harmonic transition-state theory on r2SCAN+rVV10//rev-vdW-DF2 run on reaction Ir(CH2CHCHCH2)(Cp)* + O* → Ir(cyclo[CCHCHCHCH])(CH2CHCHCH2)* + OH* on Ir(100) (remark: the same calculation in rev-vdW-DF2 missed its lab check on barriers) finished: log10 of the forward reaction rate per site in s⁻¹ at unit coverages and 200 °C = 12.1, log10 of the forward reaction rate per site in s⁻¹ at unit coverages and 300 °C = 12.1, log10 of the forward reaction rate per site in s⁻¹ at unit coverages and 400 °C = 12.1
r2SCAN + T-matrix and Boltzmann transport run on zinc-blende ZnSe (F-43m), substitutional Sb impurity at the Zn site, charge state +1, free-carrier scattering neglected, defect concentration 1 × 10²⁰ cm⁻³ (remark: this method missed its lab check on dopants that give free carriers; the defect's scattering is probably a little low) finished: average rate of phonon scattering by defects at 0.5 THz = 0.98 ns⁻¹, average rate of phonon scattering by defects at 1 THz = 150 ns⁻¹, average rate of phonon scattering by defects at 1.5 THz = 81 ns⁻¹, average rate of phonon scattering by defects at 2 THz = 61 ns⁻¹, average rate of phonon scattering by defects at 3 THz = 34 ns⁻¹
ωB97X-D3(BJ) run on gaseous ZrF4(NCMe)⁻, doublet, rearranged, anion of: (acetonitrile)tetrafluorozirconium finished: energy of zero-point vibrations = 1.457 eV
r2SCAN run on a-InGaZnO (In:Ga:Zn = 2:1:1), Ga atom (neighbours O at 1.87, 1.91 and 1.92 Å; H at 1.55 Å; nearest metal In at 3.01 Å; 1.55 Å from the defect) at an O vacancy with one H 2.3 Å away (charge -1; as H on metal; the missing O was bonded to 1 In and 2 Ga; the metals nearest to the vacant site are Ga at 1.7 Å, In at 1.7 Å, Ga at 2.2 Å, Zn at 3.2 Å and In at 3.2 Å) (remark: not checked against measurements; a learned potential made the glass; it may ionize in a larger cell; metals trap two of the electrons, and in HSE06 such forms are almost never as stable as charge +1; without the cell's charged background, about 0.2 eV higher per unit of positive charge; with the core hole its sign may differ) finished: initial-state Ga 1s core-level binding energy shift relative to the Ga average in the defect-free film = 0.36 eV, initial-state gallium 1s core-electron binding energy minus that of the same atom without the defect = 0.15 eV
HSE06 on r2SCAN geometries run on amorphous In-Ga-Zn oxide (In:Ga:Zn = 3:1:1), O atom (neighbours Ga at 1.91 Å (which has 3 O), Zn at 1.95 Å (4 O), In at 2.16 Å (6 O); 2.86 Å from the defect) at an O vacancy with one H 2.2 Å away (charge 0; as H on metal; the missing O was bonded to 2 In and 1 Ga; the metals nearest to the vacant site are In at 1.7 Å, Ga at 1.9 Å, In at 2.9 Å, Zn at 3.2 Å and In at 3.4 Å) (remark: a learned potential made the glass; it may ionize in a larger cell; this form is never the stable one in HSE06) finished: s-orbital spin population in the atom's PAW sphere = 0.012 electrons, p component of the local spin magnetization in the PAW sphere = 0.075 electrons
HSE06 run on β-Ga2O3 (C2/m), Li on Ga's site next to Ti on Ga's site, charge 0, spin 1/2, on the Ga site with 4 O at a mean 1.84 Å and the Ga site with 6 O at a mean 2.00 Å, about C1 symmetry, nucleus: O with 3 Ga at 1.85 to 2.00 Å, 2.51 Å from the atom with the most spin finished: integrated p spin density inside the atomic PAW sphere = 0.112 electrons
PBEsol on HSE06 geometries run on alpha-quartz SiO2 (P3221), interstitial K atom next to a substitutional C impurity at the O site, charge +1, spin 1, about C1 symmetry, nucleus: O with 2 Si at 1.61 to 1.62 Å, 2.77 Å from the atom with the most spin finished: isotropic ¹⁷O HFCC = -1.05 MHz, anisotropic ¹⁷O hyperfine coupling constant b (A∥ = a + 2b) = -2.94 MHz, e²qQ/h for ¹⁷O = -4.88 MHz, site spin magnetisation (Voronoi-cell integration) = 0.042 electrons
CCSD(T)//ωB97X-D3(BJ) run on formation of the N2⁺/W(CO)3⁻ ion pair in electron collisions with free W(CO)3(N2) molecules (remark: not checked against measurements) finished: thermochemical threshold at 0 K = 14.59 eV